BaCaSiO4 (space group No. 62)
functional: r2SCAN
density: 4.35 g/cm³
energy above competing phases: 24 meV/atom
cohesive energy: 6.16 eV/atom

Hf2ZrN4 (space group No. 122)
functional: r2SCAN
density: 10.98 g/cm³
energy above competing phases: 83 meV/atom
cohesive energy: 7.14 eV/atom

BaBeGeO4 (space group No. 173)
functional: r2SCAN
density: 4.85 g/cm³
energy above competing phases: 1 meV/atom
cohesive energy: 5.62 eV/atom

NiCuZn2 (space group No. 225)
functional: r2SCAN
density: 8.76 g/cm³
energy above competing phases: 13 meV/atom
cohesive energy: 3.04 eV/atom
states at Fermi level: 0.37 per eV per atom

Cd14SnSe16 (space group No. 28)
functional: r2SCAN+rVV10
density: 5.56 g/cm³
energy above competing phases: 14 meV/atom
cohesive energy: 2.79 eV/atom

Co3O2(CO3) (space group Amm2)
functional: r2SCAN+rVV10
density: 4.20 g/cm³
energy above competing phases: 298 meV/atom
cohesive energy: 5.16 eV/atom

AcS (space group No. 225), without spin polarization
functional: r2SCAN
density: 7.59 g/cm³
cohesive energy: 5.54 eV/atom
states at Fermi level: 0.535 per eV per atom

NaRh5P3 (space group P4/nmm)
functional: r2SCAN
density: 7.71 g/cm³
energy above competing phases: 24 meV/atom
cohesive energy: 5.07 eV/atom
states at Fermi level: 0.36 per eV per atom

LiAl5Te8 (space group No. 111)
functional: r2SCAN
density: 4.34 g/cm³
energy above competing phases: 19 meV/atom
cohesive energy: 3.32 eV/atom

Cu2SiTe2Se (space group No. 36)
functional: r2SCAN+rVV10
density: 5.69 g/cm³
energy above competing phases: 63 meV/atom
cohesive energy: 3.61 eV/atom

BiSc4IrSb4I30 (space group No. 1)
functional: r2SCAN+rVV10
density: 5.08 g/cm³
energy above competing phases: 8 meV/atom
cohesive energy: 2.80 eV/atom

SiO2 (space group P3121)
functional: r2SCAN+rVV10
density: 2.71 g/cm³
energy above competing phases: -456 meV/atom
cohesive energy: 6.56 eV/atom
experiment: density = 2.65 g/cm³ (β-quartz (low-temperature, trigonal), 298 K), cohesive energy = 1851 kJ/mol (quartz, 0 K)

Lu4BiSb3 (space group Pm-3m)
functional: r2SCAN
density: 9.29 g/cm³
energy above competing phases: 4 meV/atom
cohesive energy: 4.54 eV/atom
states at Fermi level: 0.10 per eV per atom

RbTl2I3 (space group No. 164)
functional: r2SCAN
density: 6.06 g/cm³
energy above competing phases: 23 meV/atom
cohesive energy: 2.50 eV/atom

Ag2BeSiO4 (space group Pc)
functional: r2SCAN
density: 5.87 g/cm³
energy above competing phases: 15 meV/atom
cohesive energy: 5.11 eV/atom

MnSnSi2O6 (space group No. 15)
functional: r2SCAN+U
density: 4.40 g/cm³
energy above competing phases: 63 meV/atom